First-principles data

A silver-on-molybdenum substitution in TaNbMoCr in F-43m, no. 216 (1 in 8) was studied in r2SCAN+SOC (remark: doubtful: it includes the strain energy of another functional's geometry), where its substitution energy E_sub equals 1.5 eV.
Within r2SCAN+SOC, a neutral platinum vacancy in Nb6VPt in I4/mmm, no. 139 (32-atom cell, from the pure elements) is found to have a defect formation energy of 4.3 eV.
Within vdW-DF3-opt2, Ca5N2SeS in Cm, no. 8 is found to have an atomic volume of 21 A^3/atom.
Within GGA-PBEsol, Hf6Re2WPt3 in Cmmm is found to have a DOS within ~0.4 eV of EF of 0.534 states/eV per atom, an isotropic shear modulus μ (Hill approximation) of 81.16 GPa, a modulus of elasticity (Hill average) of 215.2 GPa, a max. Γ phonon freq. (computed cell) of 193.3 1/cm, a mixing enthalpy with respect to P4/mmm Hf2RePt and P4/mmm Hf2WPt of -2.634 meV/atom and a ν_VRH of 0.326.